Computed values

## Y4Au3Zn [P4/mmm], nickel substitutional on zinc, 1 out of 4
DFT-PBEsol results
substitutional energy: 0.18 eV

## MnGe [P6/mmm], (10-10) surface, 7.2 Å film
DFT-PBEsol results
surface energy: 1.64 J m⁻²

## K2Ag2GeSe4 [Fddd]
DFT (r2SCAN) results
calculated largest energy gap near the Fermi level: 1.521 eV
calculated ε(lowest unoccupied) − ε(highest occupied): 1.521 eV
observed: K2Ag2GeSe4 (orthorhombic): band gap = 2.0 eV

## PbGe2Si5 [Fmm2]
DFT (r2SCAN) results
calculated energy gap: 0.39 eV

## BaNiSn [P2_13]
PET-OMat-S (machine-learned potential) results
cell volume per atom: 28.6 Å^3/atom

## SrPdRhGe2 [P4/nmm]
DFT (r2SCAN) results
D(E) averaged from about 0.4 eV below to about 0.4 eV above E_F: 0.414 states/eV per atom

## Ta3NbC4 [Pm-3m]
DFT (r2SCAN) results
cell volume per atom: 11.2 Å^3/atom

## Hf2Zr3C2N3 [R3m], boron substitutional on carbon (next to 3 Hf and 3 Zr), 1 out of 8
vdW-DF-cx results
D(E) averaged from about 0.4 eV below to about 0.4 eV above E_F: 0.236 states/eV per atom

## Sr2ZnO2I2 [I4/mmm], sheet, 1 layer
HSE06+D3 results
CBM depth below vacuum: 3.01 eV

## SnSb2Te4 [R-3m], Co substituting for Sn, 1 in 4
r2SCAN+rVV10 results
a: 4.294 Å
lattice constant c: 41.16 Å
⟨d_NN⟩ (dopant site, 6-fold coordination): 2.840 Å
atomic volume change ΔΩ/Ω_0: -3.941 %

## Sc6ZrSe8 [I4/mmm], neutral Se vacancy (5-fold site), 30-atom cell
DFT (r2SCAN) results
average nearest-neighbor outward relaxation at the defect site: -0.131 Å
max. displacement of host atoms: 0.450 Å

## Si2Te2I [P-1], two-dimensional (2D) nanosheet, 2-layer slab
rVV10 results
calculated energy gap: 1.14 eV